First-principles data

A Be-for-B substitution (Be_{B}) in monoclinic SrMgB2O5 in P21/c, monoclinic (site 4e at 0.18 0.09 0.43, in the growth that favours it most) was studied in r2SCAN with HSE06 band edges, where its formation energy for E_F in the middle of the band gap equals 1.06 eV.

A N-for-S substitution (N_{S}) in stibnite Sb2S3 (site 4c at 0.38 0.25 0.56, in the growth that favours it most) was studied in r2SCAN+rVV10 with HSE06 band edges, where its formation energy for E_F in the middle of the band gap equals 2.31 eV.

A native O interstitial (O_{i}) in C-type Sc2O3 (in the growth that favours it most) was studied in r2SCAN with HSE06 band edges, where its formation energy for E_F in the middle of the band gap equals 0.94 eV.

Within r2SCAN with HSE06 band edges, a Cl-for-O substitution (Cl_{O}) in monoclinic LuY3O6 in C2, monoclinic (site 4c at 0.14 0.38 0.26, in the growth that favours it most) (remark: further charges may be stable) is found to have a formation energy for E_F in the middle of the band gap of 0.12 eV.